DFT-LDA run on silicon diselenide in P2₁/c (remark: doubtful: it includes the strain energy of another functional's geometry) finished: enthalpy of formation = -0.37 eV per atom; vs experiment: SiSe2 (phase not stated): formation enthalpy -177.6 kJ/mol (single crystal, 298.15 K, fluorine combustion calorimetry)
r2SCAN meta-GGA run on Ru₂Pt₂CuAgAl₁₂ in I4mm finished: enthalpy of formation = -0.39 eV per atom
HSE06 hybrid DFT run on IrAsSe in P2₁3 finished: enthalpy of formation = -0.75 eV per atom
DFT (PBEsol) run on Au₈CuSn₂ intermetallic in C2/m finished: enthalpy of formation = -0.05 eV per atom
r2SCAN meta-GGA run on zirconium titanium vanadium carbide ZrTi₃V₂C₆ in C2/m finished: enthalpy of formation = -0.83 eV per atom
MS-B86bl run on palladium tin selenide PdSnSe₄ in P2₁/c (remark: doubtful: it includes the strain energy of another functional's geometry) finished: enthalpy of formation = -0.12 eV per atom
mBEEF run on cesium rubidium copper antimonide Cs₄RbCuSb₂ in R3̄m (remark: doubtful: it includes the strain energy of another functional's geometry) finished: enthalpy of formation = -0.41 eV per atom
r2SCAN meta-GGA run on strontium tantalum niobium oxide Sr₂TaNbO₇ in Amm2 finished: enthalpy of formation = -3.30 eV per atom
DFT-LDA run on ZrPdGe in Pnma (remark: doubtful: it includes the strain energy of another functional's geometry) finished: enthalpy of formation = -0.97 eV per atom
DFT-LDA run on vanadium tin telluride V₂Sn₃Te₁₀ in C2/m (remark: doubtful: it includes the strain energy of another functional's geometry) finished: enthalpy of formation = -0.17 eV per atom
r2SCAN-L run on Rh₃Cu intermetallic in P6̄m2 (remark: doubtful: it includes the strain energy of another functional's geometry) finished: enthalpy of formation = 0.07 eV per atom
MACE-MPA-0+D3(BJ) (machine-learned potential) run on LaTaO4 in C2/c finished: enthalpy of formation = -3.48 eV per atom